1. trigonal ordered Ta0.25Nb0.75Se2 (P-3m1): PET-MAD-S 1.6 (machine-learned potential) (remark: doubtful: it includes the strain energy of another functional's geometry) energy of mixing ΔE_mix (reference states: TaSe2 and NbSe2, both in space group P-3m1) 1.925 meV/atom